{"compound": "AsPSe3", "space_group": "#14", "system": "(010) surface plane", "method": "r2SCAN+D4", "surface energy σ [J m⁻²]": 0.1}
{"compound": "NiIrGa3", "space_group": "#156", "method": "r²SCAN", "magnetization M [μ_B/atom]": 0.0}
{"compound": "ordered MgHf0.5Ti0.5N2", "space_group": "#10", "method": "r2SCAN+rVV10", "atomic volume [Å^3/atom]": 10}
{"compound": "Ba8Bi8AtCl39", "space_group": "P1", "method": "HSEsol", "E_form [eV atom⁻¹]": -1.7}
{"compound": "Rh7Au5Be10", "space_group": "#38", "method": "r²SCAN", "shear modulus G [GPa]": 80, "modulus of elasticity in tension [GPa]": 210}
{"compound": "Sc8WN10", "space_group": "#12", "method": "LDA", "ρ [g cm⁻³]": 5.38, "energy relative to the most stable decomposition products [meV/atom]": 57, "DOS(EF) [per eV per atom]": 0.01}
{"compound": "SrNb7Mo2NS17", "space_group": "#8", "method": "r²SCAN", "ρ [g cm⁻³]": 4.07, "energy relative to the most stable decomposition products [meV/atom]": 43, "cohesive energy of the solid [eV atom⁻¹]": 5.29, "DOS(EF) [per eV per atom]": 0.22}
{"compound": "Sc2MoAl3", "space_group": "#166", "method": "r²SCAN", "remark": "the magnetic order is undecided", "maximum on-site magnetic moment [Bohr magnetons]": 0.21, "μ0M [T]": 0.00, "abs(P(EF)) [%]": 0.00, "energetic preference for ferromagnetism over the lowest-lying alternative ordering [meV per magnetic atom]": -2}
{"compound": "La8PdTa6WO32", "space_group": "#1", "system": "start: r²SCAN", "method": "GW (G0W0@r2SCAN)", "calculated energy gap [eV]": 2.4}
{"compound": "Mg2Ti2N", "space_group": "#164", "method": "r²SCAN", "E_form [eV atom⁻¹]": -0.8}
{"compound": "PbTi2O6", "space_group": "P-31m", "system": "(10-11) surface", "method": "HSE06, as a correction to r2SCAN+rVV10", "ionization potential from the HSE06 hybrid functional [eV]": 8.40, "EA (HSE06, most stable surface) [eV]": 5.92}
{"compound": "InSbO2F4", "space_group": "#13", "method": "HSE06", "calculated smallest direct gap [eV]": 3.20, "calculated Eg (with SOC) [eV]": 3.14}
{"compound": "Li4Zn3S5", "space_group": "#160", "system": "(0001) surface plane", "method": "r²SCAN", "remark": "may be polar", "surface energy σ [J m⁻²]": 0.7}
{"compound": "BaCa2Ru2O7", "space_group": "#136", "method": "r2SCAN+rVV10", "atomic volume [Å^3/atom]": 13}
{"compound": "V2GaB2", "space_group": "#65", "method": "PBEsol", "bulk modulus B0 [GPa]": 214}
{"compound": "NpPt3", "space_group": "#194", "method": "PBEsol", "E_form [eV atom⁻¹]": -0.5}